- HfSSe/SnS2 van der Waals bilayer midway between AbC AcB and AbC BaC stacking, upper HfSSe layer with Se facing SnS2, S facing vacuum and Hf in between, stacking written from the bottom layer up, anion sites capitalized, lattice mismatch fully accommodated by strain: r²SCAN+rVV10 (remark: not checked against measurements) energy measured from that of the AbC AcB stacking sequence 10.36 meV per unit cell, interlayer separation measured between the facing planes of atoms 3.238 Å, electrostatic potential offset between vacuum plateaus (top minus bottom) 43.3 mV